Simulation summary

1. TaW2PtSe8 (#187): PBE+D3(BJ) heat of formation -0.43 eV/atom
2. FeZnTe2 (#160): LDA (remark: not the ground state) heat of formation 0.26 eV/atom
3. NbTaAl6 (C2/m): PET-OMAD-S (machine-learned potential) heat of formation -0.36 eV/atom
4. WSeTe (#187): r2SCAN (remark: doubtful: it includes the strain energy of another functional's geometry) heat of formation -0.31 eV/atom
5. Cd4HgSe5 (P63mc): PBEsol heat of formation -0.48 eV/atom
6. Hg2CdTe3 (#156): MACE-MPA-0 (machine-learned potential) heat of formation -0.29 eV/atom
7. TaMo2ReS8 (#156): PBE (remark: doubtful: it includes the strain energy of another functional's geometry) heat of formation -0.78 eV/atom
8. SrC2N2S2 (C2/c): r2SCAN heat of formation -0.63 eV/atom
9. SnTiO4 (#109): PBE heat of formation -2.30 eV/atom
10. ordered TaTe1.5Se0.5, 2D form: LDA (remark: doubtful: it includes the strain energy of another functional's geometry) heat of formation -0.35 eV/atom
11. WAs2 (#139): PET-OMat-S (machine-learned potential) (remark: doubtful: it includes the strain energy of another functional's geometry) heat of formation 0.27 eV/atom
12. PbHfCSn (#160): LAK (remark: doubtful: it includes the strain energy of another functional's geometry) heat of formation 0.24 eV/atom
13. Ga3N2Sb (#156): PET-MAD-S 1.6 (machine-learned potential) heat of formation -0.30 eV/atom
14. tetragonal HfO2: r2SCAN heat of formation -3.75 eV/atom [experiment: HfO2 (phase not stated): formation enthalpy = -271.5 kcal/mol (298 K)]
15. Heusler MoCo2Ge: PBE (remark: doubtful) heat of formation 0.07 eV/atom
16. hexagonal YAlO3 (P63/mmc): PBEsol heat of formation -3.33 eV/atom [experiment: YAlO3 (perovskite, Pnma): formation enthalpy = -1813.4 kJ/mol (298 K)]